{"formula": "TaW₄Mo₄", "sg": "I4/mmm, #139", "xc": "DFT (r2SCAN)", "elastic tensor component C11 [GPa]": 506, "elastic tensor component C12 [GPa]": 177, "elastic tensor component C13 [GPa]": 177, "elastic tensor component C33 [GPa]": 504, "elastic tensor component C44 [GPa]": 120, "elastic tensor component C66 [GPa]": 121}
{"formula": "MgCuBi", "sg": "P63mc", "xc": "DFT (r2SCAN)", "optical reflectivity R at 450 nm [%]": 61, "optical reflectivity R at 550 nm [%]": 63, "optical reflectivity R at 633 nm [%]": 54, "optical reflectivity R at 650 nm [%]": 54}
{"formula": "rock-salt scandium monophosphide", "xc": "DFT (r2SCAN)", "plasma energy [eV]": 2.71, "r.m.s. Fermi speed [×10⁵ m/s]": 7.21, "resistivity–mean free path product (ρλ) [×10⁻¹⁶ Ω m²]": 48.9}
{"formula": "CeNi3In6", "sg": "Pmmn", "xc": "DFT (r2SCAN)", "formation energy [eV/atom]": -0.35}
{"formula": "molybdenum(IV) oxide (MoO₂)", "sg": "R3m, #160", "xc": "r2SCAN+U+rVV10", "average atomic basin volume of molybdenum from Bader analysis [Å3]": 10.0, "average atomic basin volume of oxygen from Bader analysis [Å3]": 11.8}
{"formula": "Sc2TeS", "sg": "P63/mmc", "xc": "DFT (r2SCAN)", "elastic tensor component C11 [GPa]": 135, "elastic tensor component C12 [GPa]": 57.6, "elastic tensor component C13 [GPa]": 60.0, "elastic tensor component C33 [GPa]": 158, "elastic tensor component C44 [GPa]": 72.5}
{"formula": "Sc₄Pd₅Au", "sg": "C2/m, #12", "xc": "DFT (r2SCAN)", "Sc–Pd nearest-neighbor distance [Å]": 2.69, "Pd–Au nearest-neighbor distance [Å]": 2.80, "Sc–Au nearest-neighbor distance [Å]": 2.80}
{"formula": "ZrCo₄Pd", "sg": "F4̄3m, #216", "xc": "DFT (r2SCAN)", "unscreened Drude plasma energy [eV]": 3.41, "energy of the lowest plasmon mode [eV]": 9.45, "Q_LSP (−ε′/ε″) at 633 nm": 0.24, "solar absorptance α_s (opaque) [%]": 37, "T_lum (film thickness 10 nm) [%]": 22, "average interband ε₂ between 800 and 2500 nm": 54}
{"formula": "Mg₂Ir₃PtGe₄", "sg": "P4̄m2, #115", "xc": "DFT (r2SCAN)", "plasma energy [eV]": 4.01, "r.m.s. Fermi speed [×10⁵ m/s]": 5.16, "resistivity–mean free path product (ρλ) [×10⁻¹⁶ Ω m²]": 16.8, "ω_p,min [eV]": 2.95, "largest principal value of ω_p [eV]": 4.44, "electrical resistivity times electron mean free path (ρ·λ) for transport along the best axis [×10⁻¹⁶ Ω m²]": 13.5}
{"formula": "Ba₃LaHf₂O₉", "sg": "P3̄m1, #164", "xc": "DFT (r2SCAN)", "T_Curie [K]": 73, "magnetic transition temperature (MFA) [K]": 95, "θ_CW [K]": 95, "magnon bandwidth W [meV]": 627}
{"formula": "FrCoAlF6", "sg": "Imma", "xc": "r2SCAN+U", "average atomic basin volume of francium from Bader analysis [Å3]": 38.5, "average atomic basin volume of cobalt from Bader analysis [Å3]": 9.1, "average atomic basin volume of aluminum from Bader analysis [Å3]": 3.0, "average atomic basin volume of fluorine from Bader analysis [Å3]": 13.7}
{"formula": "Ba₃Ga₂NbO₉", "sg": "P3̄m1, #164", "xc": "DFT (r2SCAN)", "number of 5p electrons per barium atom in filled states": 5.9, "barycentre of the filled part of the Ba 5p band referenced to the Fermi energy [eV]": -10.03, "number of 4s electrons per gallium atom in filled states": 0.5, "barycentre of the filled part of the Ga 4s band referenced to the Fermi energy [eV]": -5.91, "number of 4p electrons per gallium atom in filled states": 0.8, "barycentre of the filled part of the Ga 4p band referenced to the Fermi energy [eV]": -3.64}
{"formula": "Hf₄AlC₂", "sg": "Cmcm, #63", "xc": "DFT (r2SCAN)", "elastic tensor component C44 [GPa]": 92.9, "elastic tensor component C55 [GPa]": 140, "elastic tensor component C66 [GPa]": 161}
{"formula": "Ca₃CuZn", "sg": "C2/m, #12", "xc": "DFT (r2SCAN)", "plasma energy [eV]": 3.70, "r.m.s. Fermi speed [×10⁵ m/s]": 4.46, "resistivity–mean free path product (ρλ) [×10⁻¹⁶ Ω m²]": 18.0, "ω_p,min [eV]": 2.81, "largest principal value of ω_p [eV]": 4.37, "electrical resistivity times electron mean free path (ρ·λ) for transport along the best axis [×10⁻¹⁶ Ω m²]": 13.6}
{"formula": "Ru2OBr8", "sg": "C2/m", "xc": "r2SCAN+rVV10", "electron band mass [mₑ]": 4.10}
{"formula": "Ba₃SrGa", "sg": "P4₂/mnm, #136", "xc": "DFT (r2SCAN)", "formation energy [eV/atom]": -0.18}